DFT results

[PBE] Tm3Mn3C (P21/c, No. 14): volume = 19.1 Å³ per atom
[PBE+U] Ba4Y2Mn7O15 (Cmmm, No. 65): volume = 14.8 Å³ per atom
[LDA] Mg5ZnSe6 (C2/m, No. 12): volume = 19.8 Å³ per atom
[GFN1-xTB (tight binding)] In2PAs (P3m1): volume = 27.2 Å³ per atom